{"formula": "gamma-GaSe", "sg": "R3m", "case": "+1.5% uniaxial strain along [11-20], other dimensions held", "xc": "SevenNet-l3i5+D3(BJ) (machine-learned potential)", "energy relative to the unstrained structure [meV/atom]": 1.403, "stress along the uniaxial loading direction (positive for tension) [GPa]": 1.195}
{"formula": "orthorhombic AgCNS", "case": "+1% (001) biaxial strain", "xc": "PET-OMat-S (machine-learned potential)", "energy relative to the unstrained structure [meV/atom]": 0.268, "mean in-plane stress (negative in compression) [GPa]": 0.202}
{"formula": "Ag₃TeSe₄", "sg": "Cmmm", "case": "uniaxial strain ∥ [001]: +1%", "xc": "PET-OMat-S (machine-learned potential)", "remark": "doubtful: the cells may differ in a second way, such as a distortion that only some of them made, so their differences needn't come from the stated change", "energy relative to the unstrained structure [meV/atom]": -4.970, "stress along the uniaxial loading direction (positive for tension) [GPa]": 0.371}
{"formula": "Ti₄Mn₃Rh", "sg": "P4/mmm", "case": "uniaxial strain ∥ [110]: -4.5%", "xc": "MACE-MPA-0 (machine-learned potential)", "energy relative to the unstrained structure [meV/atom]": 14.93, "stress along the uniaxial loading direction (positive for tension) [GPa]": -7.670}